[DFT-HSE06] Ag3RbCl6 (Cmmm, orthorhombic) (remark: doubtful: it includes the strain energy of another functional's geometry): formation energy = -0.73 eV/atom
[r²SCAN+rVV10] MnZr3O8 (R-3m) (remark: doubtful: it includes the strain energy of another functional's geometry): formation energy = -3.27 eV/atom